Calculated properties

We ran PET-OMat-S (machine-learned potential) on W2Ta3C5 (C2/m, #12) and found that its formation energy is -0.28 eV/atom.
When ordered PbSe0.5Te0.5 (R-3m, #166) ((0001) plane strained biaxially by +1%) is calculated with GFN1-xTB (tight binding) (remark: without LO-TO splitting), the highest zone-center phonon is 166 cm-1.